Computed values

[r²SCAN+rVV10] MoCo₃ (100) (Pmmn), t_film = 4.0 Å (remark: doubtful: it includes the strain energy of another functional's geometry): surface energy = 2.88 J m⁻²
[HSE] MgVN2 (R-3m), (11-20) surface, 8.7 Å film (remark: doubtful: it includes the strain energy of another functional's geometry): surface energy = 2.07 J m⁻²
[GGA-PBEsol] Hf₄GeC₂Bi (112̄0) (P6̄m2), t_film = 5.0 Å: surface energy = 2.10 J m⁻²
[HSE] Zr₂RuZn (110) (P4/mmm), t_film = 6.9 Å (remark: doubtful: it includes the strain energy of another functional's geometry): surface energy = 1.87 J m⁻²
[r²SCAN] TiNbSb (I4mm), (100) surface, 8.8 Å film: surface energy = 1.83 J m⁻²
[vdW-DF] TiFe₂Rh (110) (F4̄3m), t_film = 6.2 Å (remark: doubtful: it includes the strain energy of another functional's geometry): surface energy = 2.06 J m⁻²
[HSE] TaCo3 (P63/mmc), (0001) surface, 6.2 Å film (remark: doubtful: it includes the strain energy of another functional's geometry): surface energy = 1.17 J m⁻²
[DFT-LDA] HgZnO₂ (112̄0) (R3̄m), t_film = 6.4 Å (remark: doubtful: it includes the strain energy of another functional's geometry): surface energy = 0.64 J m⁻²
[DFT-LDA] RuAsSe (001) (P2₁/c), t_film = 14.1 Å (remark: doubtful: it includes the strain energy of another functional's geometry): surface energy = 1.20 J m⁻²
[r²SCAN] Pt₈Sn (110) (I4/mmm), t_film = 11.8 Å: surface energy = 2.02 J m⁻²
[GGA-PBEsol] CaC2-type barium peroxide (100), t_film = 20.8 Å: surface energy = 1.00 J m⁻²
[rMS-RPBEl] palladium(II) selenide (112̄0) (R3m), t_film = 21.2 Å (remark: doubtful: it includes the strain energy of another functional's geometry): surface energy = 0.30 J m⁻²
[HSE] Cd3Zn2Se2Te3 (Imm2), (100) surface, 4.3 Å film: surface energy = 0.20 J m⁻²
[WC] CaIrSn3 (I4mm), (100) surface, 9.5 Å film (remark: doubtful: it includes the strain energy of another functional's geometry): surface energy = 0.70 J m⁻²
[r²SCAN+SOC] Hf2AlC MAX phase (P63/mmc), (11-20) surface, 8.1 Å film (remark: doubtful: it includes the strain energy of another functional's geometry): surface energy = 2.42 J m⁻²
[HSE] La₂Au₂Ga (100) (P4/mbm), t_film = 3.9 Å (remark: doubtful: it includes the strain energy of another functional's geometry): surface energy = 1.01 J m⁻²